Computed values

Q: What does r2SCAN on HSE06 geometries give for a pair made of substitutional Si on the La site and a missing O atom (SiLa–VO) in hexagonal lanthanum sesquioxide (charge +2, spin 1/2, on the O site with 6 La at a mean 2.73 Å, about Cs symmetry, nucleus: La with 6 O at 2.33 to 2.66 Å, 3.85 Å from the atom with the most spin, mean of 2 alike) (remark: the isotropic part lacks core polarization)?
A: The ¹³⁹La Fermi contact hyperfine coupling is 204 MHz and the ¹³⁹La dipolar hyperfine term A_dip (A∥ = A_iso + 2A_dip) is 24.3 MHz.

Task: estimate the r2SCAN on HSE06 geometries result for La on Hf's site next to Nb on Hf's site in monoclinic HfO2 (space group P21/c) (charge +1, spin 1/2, about C1 symmetry, nucleus: La with 7 O at 2.30 to 2.42 Å, part of the defect, 4.38 Å from the atom with the most spin) (remark: the isotropic part lacks core polarization).
Answer: ¹³⁹La Fermi contact hyperfine coupling 135 MHz and ¹³⁹La dipolar hyperfine term A_dip (A∥ = A_iso + 2A_dip) 42.6 MHz

Task: estimate the HSE06 result for a pair made of substitutional La on the Hf site and H in an interstitial position (La_{Hf}–Hᵢ) in hafnon (hafnium(IV) silicate) (charge +2, spin 1, about C1 symmetry, nucleus: La with 8 O at 2.33 to 2.47 Å and 1 H at 2.65 Å, part of the defect, 4.78 Å from the atom with the most spin) (remark: the defect's images may have set the spin's place; the isotropic part lacks core polarization).
Answer: ¹³⁹La Fermi contact hyperfine coupling 17.7 MHz and ¹³⁹La dipolar hyperfine term A_dip (A∥ = A_iso + 2A_dip) -3.26 MHz

Task: estimate the DD-PBE0 on HSE06 geometries result for a pair made of substitutional La on the Zr site and substitutional La on the Zr site (LaZr–LaZr) in ordered Hf₀.₅Zr₀.₅O₂ (space group Pc) (polar orthorhombic phase, Hf and Zr in alternate (001) planes, charge -1, spin 1/2, about C1 symmetry, nucleus: La with 8 O at 2.30 to 2.85 Å, part of the defect, 2.3 Å from the atom with the most spin) (remark: this charge is never the stable one; the isotropic part lacks core polarization).
Answer: ¹³⁹La Fermi contact hyperfine coupling 102 MHz and ¹³⁹La dipolar hyperfine term A_dip (A∥ = A_iso + 2A_dip) 53.3 MHz